Compound & Space group & Method & Result & measured \\
\hline
Ga2Se5 & C2/c & DFT-r2SCAN & density ρ 4.74 g/cm3; decomposition energy (negative if stable) 24 meV/atom; cohesive energy of the solid 3.10 eV atom⁻¹ & - \\
Sc3AsTe3 & P21/m & r2SCAN+rVV10 & density ρ 5.28 g/cm3; decomposition energy (negative if stable) 48 meV/atom; cohesive energy of the solid 4.76 eV atom⁻¹; DOS at the Fermi level 0.111 per eV per atom & - \\
paralaurionite (Pb(OH)Cl) & - & rev-vdW-DF2 & density ρ 6.10 g/cm3; decomposition energy (negative if stable) -16 meV/atom & density 6.05 g/cm³ (paralaurionite, 288 K) \\
ZrCoGa & P-62m & DFT-r2SCAN & density ρ 7.86 g/cm3; decomposition energy (negative if stable) 5 meV/atom; cohesive energy of the solid 4.94 eV atom⁻¹; DOS at the Fermi level 0.60 per eV per atom & - \\
Si₂(CN₂)N₂ & Aea2 & DFT-r2SCAN & density ρ 2.23 g/cm3; decomposition energy (negative if stable) 85 meV/atom; cohesive energy of the solid 5.93 eV atom⁻¹ & - \\
ordered CdSnAs₀.₅P₁.₅ & C2 & r2SCAN+rVV10 & density ρ 5.06 g/cm3; decomposition energy (negative if stable) 2 meV/atom; cohesive energy of the solid 3.08 eV atom⁻¹ & - \\
K4Fe(P3O9)2·4H2O & P-1 & r2SCAN+U & density ρ 2.46 g/cm3; decomposition energy (negative if stable) 41 meV/atom & - \\
BaGeO₃ & P6₃/mmc & DFT-r2SCAN & density ρ 6.08 g/cm3; decomposition energy (negative if stable) 111 meV/atom; cohesive energy of the solid 5.28 eV atom⁻¹ & BaGeO3 (hexagonal): density 4.73 g/cm³ \\